Calculated properties

ScPtP in Pnma, (210) surface by DFT (r2SCAN) => surface energy 0.98 J/m2
Ga2Rh5As in Pbam, #55, (041) surface by DFT (r2SCAN) => surface energy 1.72 J/m2
tetraphosphorus tetrasulfide in P21/c, #14, (010) surface by r2SCAN+rVV10 => surface energy 0.16 J/m2
InHg2AgTe4 in I-42m, #121, (110) surface by r2SCAN+rVV10 => surface energy 0.33 J/m2
Sn2BaO5 in Pnma, #62, (111) surface by DFT (r2SCAN) => surface energy 0.95 J/m2
WCdMg2O6 in P21, #4, (11-3) surface by DFT (r2SCAN) => surface energy 1.22 J/m2
ZnAg2SiSe4 in Pc, #7, (010) surface by DFT (r2SCAN) => surface energy 0.20 J/m2
AlAuSe2 in P42/m, #84, (100) surface by r2SCAN+rVV10 (remark: may be polar) => surface energy 0.48 J/m2
B20 RuGe in P213, #198, (111) surface by DFT (r2SCAN) (remark: may be polar) => surface energy 1.95 J/m2
ZnTi2C MAX phase, (20-21) surface by DFT (LDA) => surface energy 2.07 J/m2
Nb2B3 in Cmcm, #63, (151) surface by DFT (r2SCAN) => surface energy 2.73 J/m2
TiIr7 in Fm-3m, (211) surface by DFT (r2SCAN) => surface energy 3.04 J/m2
LiGeSbTe3 in P3m1, (10-13) surface by DFT (r2SCAN) => surface energy 0.23 J/m2
Sc5Si4 in Pnma, #62, (100) surface by DFT-PBEsol => surface energy 1.47 J/m2
Al3AuNi4 in P4/mmm, #123, (112) surface, without spin polarization by DFT (r2SCAN) => surface energy 1.68 J/m2
SnHf3 in Cmcm, #63, (010) surface by r2SCAN+rVV10 => surface energy 1.80 J/m2